Formula	Space group	Case	Theory	Remark	Result
monoclinic SnSi$_{11}$	No. 8	(001) plane strained biaxially by -1.5%	DFT-PBE	doubtful: the gap is so narrow that the bands may be crossed or inverted	calculated band gap 0.14 eV
rhombohedral CrTi$_4$C$_5$	No. 166	-	LAK	-	density of states within about 0.2 eV of the Fermi level 0.243 states/eV per atom; spin polarisation near the Fermi level 49.65 %; largest spin moment on one atom 2.096 μB
trigonal SnCa$_3$I$_8$	No. 156	(0001) plane strained biaxially by -0.5%	HSE06@PBE	-	calculated band gap 2.73 eV
β-AlGaO$_3$	-	+3% uniaxial strain parallel to [010]	PW91	-	electron effective mass 0.30 electron masses